Simulation summary

Task: estimate the r2SCAN result for the F-Sn pair (F_{i}–Sn_{Ga}) in InGaZnO4 (IGZO) (P2/m, no. 10) (ordered cations, spin moment of 1 μB in the +1 charge state and 0 μB in the 0 charge state) (remark: one charge would lose its carrier to a band; such barriers missed their lab check, and real ones can be far lower).
Answer: classical barrier for electron capture at charge state +1 (configuration-coordinate diagram) 0.03 eV

Q: What does PBEsol on r²SCAN+rVV10 geometries give for the W/o-ZrO2/W stack in short circuit ((001)-oriented Pca2_1 film, (110)-oriented metal) (8 cation planes thick, bcc W strained to fit the film, abrupt single-domain model, polarization counted from cubic fluorite, with 1 O removed for each outermost cation at its top interface, polarized toward the top interface) (remark: not checked against measurements)?
A: The Δ(E_CBM − EF) at the top interface relative to the stoichiometric termination is -1.25 eV.

Q: What does r²SCAN+rVV10 give for the reaction N2H4 → NHNH2* + H* (dissociative adsorption) on bare monoclinic WO3(001) (surface cell area 1.08 nm²) (remark: charge probably enters the slab's conduction band, so it's sensitive to the k-mesh and method)?
A: The Bader atomic charge Q(W) of the reacting atom in the transition-state structure is 3.09 e, the Bader atomic charge Q(O) of the reacting atom in the transition-state structure is -1.04 e, the Bader atomic charge Q(N) of the reacting atom in the transition-state structure is -0.60 e and the Bader atomic charge Q(H) of the reacting atom in the transition-state structure is 0.61 e.

Task: estimate the r²SCAN with a full core hole result for an O atom (neighbours Ga at 1.80 Å (which has 4 O), Zn at 1.92 Å (4 O), Zn at 1.93 Å (5 O)) in a-Ga-Zn-O (cation ratio Ga:Zn = 2:1) (quenched sample no. 2, free of defects, convolved with a 1 eV broadening function, energies calibrated on the observed peak of ZnO) (remark: such values missed their lab check; a learned potential made the glass).
Answer: X-ray absorption onset E_onset at the O K edge (0.25 Mb criterion) 532.11 eV, O K-edge XAS intensity-weighted average energy (IWAE, 528–548 eV) 538.57 eV, location of the 1st of 2 maxima in the O K-edge absorption cross-section 538.1 eV and O K-edge absorption peak energy (2nd of 2 peaks) 546.6 eV

Task: estimate the r²SCAN+rVV10 result for the band of the antisymmetric deformation of CH3 bonded to N (the lower in wavenumber of 2 such; 2 modes per cell) at the reacting site before the step NMe2* → NMe* + CH3* (earlier: NMe2 is adsorbed alone) on clean Ru(0001) (1.0 nm² supercell) (remark: such values missed their lab check in r2SCAN+rVV10).
Answer: mean harmonic wavenumber weighted by IR intensity 1367 cm-1 and harmonic wavenumber after deuteration (H → D) 979 cm-1

Task: estimate the B3LYP-D4/C-PCM result for the reaction intermediate of aqueous Ti–N bond cleavage by HF in Ti(OH)3-NHTi(OH)3, a molecular cluster representing the oxidized surface of Ti nitride (3 further explicit waters, etchant at 1 mol/L, a path on which the metal first binds the new group; at this point: with the bond whole and a new group other than water on the metal).
Answer: angle of the new bond relative to the bond to the leaving group 145 °

Q: What does transition-state theory on r²SCAN+rVV10 give for the reaction SiCl4(g) → SiCl3* + Cl* (dissociative adsorption) at the two atoms of one dimer (bare Si and bare Si) on otherwise H-saturated 3C-SiC(001)-2×1 slab (surface cell area 1.52 nm²) (remark: this method missed its lab check on barriers)?
A: The lg(r/s⁻¹) per free surface site, gas → TS, 1 Torr, 1100 °C is 2.2, the lg(r/s⁻¹) per free surface site, gas → TS, 1 Torr, 1350 °C is 2.2, the lg(r/s⁻¹) per free surface site, gas → TS, 1 Torr, 1600 °C is 2.2 and the log10 of the surface reaction rate constant in s⁻¹, starting from the adsorbed state, at 1100 °C is 11.3.

Q: What does LDA give for wurtzite GaN with P on 2.08% of the anion sites (stress-free, Ga48PN47 cell, single domain) (remark: not checked against measurements)?
A: The piezoelectric tensor component e33 is 0.77 C/m2, the piezoelectric tensor component e31 is -0.44 C/m2, the piezoelectric tensor component e15 is -0.31 C/m2 and the e31,f is -0.63 C/m2.

Q: What does rev-vdW-DF2 with HSE06 band edges give for Ir at the Zn position (IrZn) in ordered Mg0.25Zn0.75Se (P-43m, no. 215) (ordered structure, atoms exchanged with the bulk elements) (remark: not checked against measurements)?
A: The formation energy ΔEf with the Fermi level at the center of the bandgap is 3.88 eV and the q minimizing the formation energy E_f(q) at EF = Eg/2 above the VBM is 0.00 e.

Task: estimate the PW6B95-D3(BJ)//ωB97X-D3(BJ) result for the reaction SiH2I2(g) + Si2Cl6(g) → SiH2ISiCl3(g) + SiCl3I(g) (remark: not checked against measurements).
Answer: enthalpy change of the reaction at 298 K 2.5 kJ mol⁻¹

Task: estimate the LAK + Landauer transport result for the Mg-doped Σ9 (114)[1-10] symmetric tilt grain boundary in fcc Ir (occupying Ir lattice sites, 0.8 solutes per nm²) (remark: the same calculation in r2SCAN missed its lab check on pure metals' clean boundaries; a lower structure may exist; may not be converged).
Answer: excess specific resistance relative to the clean boundary 0.038 fΩ m², resistance–area product (RA) 0.608 fΩ m², mean electron reflection probability 55.0 % and Landauer G/A 0.9052 ×10¹⁵ S/m²

Q: What does DLPNO-CCSD(T)/CBS//B3LYP-D4 plus ωB97M-V/SMD solvation give for the process HF + W(O)2(OH)(NHW(O)2(OH)) → W(O)2(OH)(NH2) + W(O)2F(OH) in the aqueous phase (1 M undissociated species in pure water, implicit solvent only) (remark: checked against only a few measurements; the continuum hydrates HF too weakly)?
A: The free energy of reaction ΔGr (T = 25 °C) is -66.0 kJ mol⁻¹.